DFT results

## tetragonal YTiNb (I4/mmm)
r²SCAN results
ρ: 5.32 g/cm3
energy above the convex hull of competing phases: 242 meV atom⁻¹
cohesive energy per atom: 4.84 eV atom⁻¹
DOS(EF): 0.97 per eV per atom

## orthorhombic MnScCrTe4 (Imma)
r2SCAN+rVV10 results
ρ: 5.46 g/cm3
energy above the convex hull of competing phases: 39 meV atom⁻¹
cohesive energy per atom: 3.87 eV atom⁻¹